Simulation summary

* Sr2Ni3RhSb4 in No. 115: r2SCAN partial DOS of Sr 4d states at E_F per eV and Sr atom 0.39, partial DOS of Ni 3d states at E_F per eV and Ni atom 0.73, partial DOS of Rh 4d states at E_F per eV and Rh atom 1.00, partial DOS of Sb 5s states at E_F per eV and Sb atom 0.065, partial DOS of Sb 5p states at E_F per eV and Sb atom 0.42
* CsRbCN2 in Cm: HSE06 calculated lowest direct bandgap 4.03 eV, calculated SOC-corrected band gap 3.94 eV
* Sr3Mg4 in No. 139: r2SCAN R(450 nm) 73 %, R(550 nm) 69 %, R(633 nm) 71 %, R(650 nm) 70 %
* Mg6GaO8 in No. 225: r2SCAN elastic shear modulus 97.3 GPa, modulus of elasticity in tension 239 GPa, Poisson coefficient 0.23, ρ 3.85 g/cc, bulk modulus of elasticity 148 GPa, universal anisotropy index A^U 0.06
* AgB4O6F in C2: r2SCAN + SOC spin splitting ΔE_VB 1 meV, spin-orbit-induced spin splitting in the conduction band 0.00 meV
* VMn2As in No. 225: r2SCAN first-neighbor distance r(Mn–As) 2.65 angstrom, first-neighbor distance r(V–Mn) 2.65 angstrom
* Mg3CuSi2 in No. 62: r2SCAN volume 18 Å3/atom
* LaMgCuAg in No. 216: r2SCAN position of the reflectivity dip 470 nm, reflectance at the dip minimum 46 %
* RbLaSiSe4 in No. 4: r2SCAN+rVV10 Se 4p electron count per atom (filled states) 4.7, centre of gravity of the occupied Se 4p states with respect to the top of the valence band -1.78 eV
* orthorhombic Cu8SiSe6: r2SCAN E_hull 74 meV atom⁻¹, cohesive energy 3.58 eV per atom, ρ 6.31 g/cc; vs experiment: Cu8SiSe6 (phase not stated): density 6.27 g/cm³ (theoretical density from X-ray cell)
* Tl2CdCl2F2 in No. 139: r2SCAN electron eff. mass (ab plane) 0.86 m_0, c-axis electron effective mass 0.25 m_0
* C3H10N9NaO5 in No. 7: r2SCAN+rVV10 elastic constant C46 1.3 GPa
* ScFe10Si2 in No. 71: r2SCAN net magnetic moment μ 1.8 μB/atom
* La4RhTe2Se in No. 10: r2SCAN+rVV10 worst-axis resistivity scaling figure of merit ρ_0 × λ 52.1 ×10⁻¹⁶ Ω m²
* Ta4Nb2Ge3C3 in C2/c: r2SCAN volume 14 Å3/atom
* TaRh9Sn2 in No. 123: r2SCAN partial DOS of Ta 5d states at E_F per eV and Ta atom 0.34, partial DOS of Rh 4d states at E_F per eV and Rh atom 0.67, partial DOS of Sn 5s states at E_F per eV and Sn atom 0.14, partial DOS of Sn 5p states at E_F per eV and Sn atom 0.12